Relaxed structures from a DFT study of CH3 adsorbed on Mo(321) precovered with 3.6 N(CH3)2 per nm²

They can include metastable forms and reference structures, such as a clean host or a free molecule. Learned potentials proposed many of the starting structures, and made any amorphous part.

A slab (C9H27Mo66N4), relaxed in rev-vdW-DF2 with the first 30 atoms held:
106
Lattice="9.9571 0 0 -1.9914 11.1768 0 0 0 25" pbc="T T F"
Mo 0 0 6
Mo 7.966 1.863 6
Mo 5.974 3.726 6
Mo 3.983 5.588 6
Mo 1.991 7.451 6
Mo 0 9.314 6
Mo 2.987 0.532 6.841
Mo 0.996 2.395 6.841
Mo 8.961 4.258 6.841
Mo 6.97 6.121 6.841
Mo 4.978 7.983 6.841
Mo 2.987 9.846 6.841
Mo 5.974 1.065 7.683
Mo 3.983 2.927 7.683
Mo 1.991 4.79 7.683
Mo 0 6.653 7.683
Mo 7.966 8.516 7.683
Mo 5.974 10.379 7.683
Mo 8.961 1.597 8.525
Mo 6.97 3.46 8.525
Mo 4.978 5.322 8.525
Mo 2.987 7.185 8.525
Mo 0.996 9.048 8.525
Mo -0.996 10.911 8.525
Mo 3.983 0.266 9.366
Mo 1.991 2.129 9.366
Mo 0 3.992 9.366
Mo 7.966 5.854 9.366
Mo 5.974 7.717 9.366
Mo 3.983 9.58 9.366
Mo 6.986 0.81 10.232
Mo 4.994 2.662 10.232
Mo 3.015 4.537 10.2
Mo 1.005 6.405 10.209
Mo -0.986 8.258 10.222
Mo 6.984 10.129 10.223
Mo 4.014 6.897 11.046
Mo 0.03 1.309 11.068
Mo 8.002 3.163 11.074
Mo 6.022 5.032 11.073
Mo 2.018 8.767 11.051
Mo 0.039 10.634 11.076
Mo 1.002 3.733 11.819
Mo 4.979 9.325 11.817
Mo 4.993 0.019 11.917
Mo 2.997 1.894 11.879
Mo -0.987 5.618 11.904
Mo 6.964 7.469 11.878
Mo 1.994 6.068 12.74
Mo 7.962 0.471 12.834
Mo 5.954 2.368 12.803
Mo 3.98 4.209 12.777
Mo -0.02 7.955 12.794
Mo 7.953 9.746 12.783
Mo 4.988 6.715 13.44
Mo 2.974 8.552 13.434
Mo 1.011 1.076 13.47
Mo 9.009 3.024 13.48
Mo 6.97 4.861 13.471
Mo 0.964 10.44 13.458
Mo 2.034 3.491 14.294
Mo 0.033 5.277 14.267
Mo 5.945 8.964 14.318
Mo 3.929 10.787 14.281
Mo 3.969 1.603 14.455
Mo 7.955 7.15 14.479
C 9.119 1.294 14.936
H 8.315 0.506 15.06
H 0.071 0.816 15.403
H 8.826 2.129 15.62
H 4.57 4.373 15.914
N 5.12 0.535 16.018
N 3.088 2.858 16.039
N -0.695 6.237 16.015
H 0.715 7.822 15.988
N 6.908 8.244 16.078
H 6.512 2.129 16.151
H -1.575 9.766 16.153
H 1.68 10.205 16.389
H 7.844 4.747 16.547
H 5.545 6.678 16.511
C 3.854 3.966 16.644
H 1.798 1.309 16.702
C 0.297 7.09 16.694
C 6.069 1.351 16.791
C 7.62 9.31 16.803
C 2.447 10.778 16.931
H 3.181 4.786 16.963
C 8.66 5.328 17.003
C 6.016 7.536 17.012
C 2.248 2.24 17.076
H 1.131 6.475 17.088
H 6.92 10.1 17.143
H 6.883 0.722 17.204
H 1.434 2.922 17.393
H -0.541 4.617 17.393
H 5.215 8.207 17.379
H 3.171 10.06 17.366
H 4.404 3.618 17.539
H -0.159 7.623 17.549
H 5.563 1.838 17.645
H 8.116 8.903 17.704
H 3.958 0.142 17.767
H 8.26 5.892 17.866
H 6.578 7.173 17.892
H 2.849 2.005 17.975

A slab (C9H27Mo66N4), relaxed in rev-vdW-DF2 with the first 30 atoms held:
106
Lattice="9.9571 0 0 -1.9914 11.1768 0 0 0 25" pbc="T T F"
Mo 0 0 6
Mo 7.966 1.863 6
Mo 5.974 3.726 6
Mo 3.983 5.588 6
Mo 1.991 7.451 6
Mo 0 9.314 6
Mo 2.987 0.532 6.841
Mo 0.996 2.395 6.841
Mo 8.961 4.258 6.841
Mo 6.97 6.121 6.841
Mo 4.978 7.983 6.841
Mo 2.987 9.846 6.841
Mo 5.974 1.065 7.683
Mo 3.983 2.927 7.683
Mo 1.991 4.79 7.683
Mo 0 6.653 7.683
Mo 7.966 8.516 7.683
Mo 5.974 10.379 7.683
Mo 8.961 1.597 8.525
Mo 6.97 3.46 8.525
Mo 4.978 5.322 8.525
Mo 2.987 7.185 8.525
Mo 0.996 9.048 8.525
Mo -0.996 10.911 8.525
Mo 3.983 0.266 9.366
Mo 1.991 2.129 9.366
Mo 0 3.992 9.366
Mo 7.966 5.854 9.366
Mo 5.974 7.717 9.366
Mo 3.983 9.58 9.366
Mo 6.989 0.808 10.224
Mo 4.993 2.667 10.227
Mo 3.003 4.528 10.226
Mo 1.022 6.399 10.205
Mo -0.981 8.267 10.217
Mo 6.983 10.12 10.224
Mo 0.02 10.626 11.034
Mo 0.043 1.312 11.073
Mo 7.999 3.167 11.056
Mo 6.005 5.027 11.058
Mo 4.031 6.903 11.07
Mo 2.025 8.763 11.06
Mo 4.971 0.012 11.841
Mo -0.995 5.601 11.804
Mo 2.99 1.876 11.931
Mo 0.994 3.756 11.871
Mo 6.983 7.473 11.909
Mo 4.984 9.348 11.896
Mo 7.965 0.485 12.78
Mo 5.951 2.31 12.798
Mo 3.968 4.224 12.792
Mo 1.989 6.067 12.774
Mo 0.002 7.935 12.753
Mo 7.943 9.829 12.798
Mo 8.976 2.986 13.442
Mo 6.972 4.831 13.425
Mo 3.036 8.52 13.44
Mo 0.996 1.167 13.467
Mo 4.98 6.706 13.458
Mo 1.021 10.408 13.47
Mo 0.004 5.311 14.279
Mo 7.982 7.111 14.253
Mo 3.952 1.523 14.355
Mo 3.931 10.83 14.357
Mo 2.005 3.467 14.48
Mo 6.015 9.075 14.463
H 1.009 10.011 15.512
H 8.483 0.836 15.687
H 5.006 4.09 15.673
C 1.822 10.796 15.7
N 3.384 2.766 16.032
N 7.232 8.031 16.013
N 5.22 10.348 16.042
N 0.916 4.595 16.061
H -1.36 9.648 16.111
H 2.655 10.16 16.072
H 2.363 6.142 16.164
H 5.837 6.479 16.417
C 7.946 0.359 16.52
H -0.5 3.06 16.452
C 4.486 3.621 16.519
H 3.44 0.133 16.593
C 1.6 5.67 16.801
C 8.196 8.855 16.759
H 1.835 1.61 16.924
C -0.068 3.944 16.946
C 6.641 7.034 16.924
H 4.141 8.742 16.926
H 7.248 1.102 16.958
H 5.216 3.012 17.089
H 0.884 6.452 17.123
H -0.912 8.239 17.119
C 2.7 2.228 17.213
H 4.106 4.412 17.193
H 9.062 4.636 17.196
C 4.65 9.673 17.217
H 8.676 0.078 17.303
H 7.406 6.304 17.256
H 7.721 9.316 17.646
H 2.083 5.27 17.714
H 3.926 10.327 17.741
H 3.39 1.614 17.825
H 6.227 7.51 17.831
H 2.35 3.045 17.864
H 0.394 3.627 17.899
H 5.444 9.429 17.944

A slab (C9H27Mo66N4), relaxed in rev-vdW-DF2 with the first 30 atoms held:
106
Lattice="9.9571 0 0 -1.9914 11.1768 0 0 0 25" pbc="T T F"
Mo 0 0 6
Mo 7.966 1.863 6
Mo 5.974 3.726 6
Mo 3.983 5.588 6
Mo 1.991 7.451 6
Mo 0 9.314 6
Mo 2.987 0.532 6.841
Mo 0.996 2.395 6.841
Mo 8.961 4.258 6.841
Mo 6.97 6.121 6.841
Mo 4.978 7.983 6.841
Mo 2.987 9.846 6.841
Mo 5.974 1.065 7.683
Mo 3.983 2.927 7.683
Mo 1.991 4.79 7.683
Mo 0 6.653 7.683
Mo 7.966 8.516 7.683
Mo 5.974 10.379 7.683
Mo 8.961 1.597 8.525
Mo 6.97 3.46 8.525
Mo 4.978 5.322 8.525
Mo 2.987 7.185 8.525
Mo 0.996 9.048 8.525
Mo -0.996 10.911 8.525
Mo 3.983 0.266 9.366
Mo 1.991 2.129 9.366
Mo 0 3.992 9.366
Mo 7.966 5.854 9.366
Mo 5.974 7.717 9.366
Mo 3.983 9.58 9.366
Mo 6.969 0.83 10.245
Mo 4.996 2.65 10.24
Mo 3.01 4.519 10.227
Mo 1.024 6.387 10.202
Mo -0.988 8.267 10.202
Mo 6.985 10.124 10.213
Mo 4.032 6.888 11.05
Mo 2.022 8.758 11.036
Mo 0.029 1.321 11.057
Mo 7.987 3.188 11.083
Mo 6.015 5.011 11.073
Mo 0.04 10.631 11.051
Mo -0.989 5.61 11.829
Mo 4.979 9.33 11.833
Mo 4.997 0.024 11.929
Mo 3.008 1.877 11.911
Mo 1.003 3.753 11.893
Mo 6.985 7.458 11.891
Mo -0.012 7.935 12.738
Mo 7.954 0.475 12.776
Mo 3.944 4.187 12.789
Mo 1.989 6.084 12.754
Mo 7.942 9.834 12.753
Mo 5.982 2.38 12.972
Mo 0.988 1.102 13.421
Mo 9.045 2.972 13.43
Mo 4.976 6.693 13.425
Mo 3 8.544 13.414
Mo 0.948 10.411 13.437
Mo 6.995 4.873 13.531
Mo 0.074 5.405 14.325
Mo 7.998 7.16 14.284
Mo 5.967 9.04 14.313
Mo 3.931 10.742 14.316
Mo 1.975 3.458 14.414
Mo 3.828 1.455 14.462
N 6.503 3.37 15.008
H 8.626 3.061 15.414
H 4.719 4.415 15.49
H 2.93 6.228 15.631
H 7.576 1.615 15.684
C 7.595 2.715 15.737
H 1.286 9.678 15.692
H -1.362 9.815 15.909
N 4.744 0.049 16.047
C 5.527 3.872 16.001
N 1.306 4.908 16.004
N 7.153 8.261 15.967
C 2.492 2.16 16.245
H 1.39 2.288 16.316
H 2.602 1.092 16.497
C 2.339 5.846 16.477
H 5.689 6.821 16.496
C 1.864 10.145 16.516
H 5.075 3.056 16.59
C 8.033 9.228 16.649
H 6.028 4.56 16.708
H 7.609 3.033 16.798
H -0.213 3.736 16.938
H 6.131 1.334 17.03
H 2.959 2.756 17.048
H 1.878 6.709 16.996
C 6.394 7.51 16.981
H 2.45 9.331 16.986
C 0.542 4.487 17.191
H 3.014 5.341 17.2
C 5.38 0.579 17.263
H -1.205 8.699 17.306
H 7.443 9.923 17.279
H 1.142 10.521 17.271
H 7.076 6.921 17.626
H 5.82 8.197 17.634
H 0.031 5.354 17.651
H 3.891 10.939 17.817
H 4.627 1.026 17.943
H 1.213 4.051 17.956
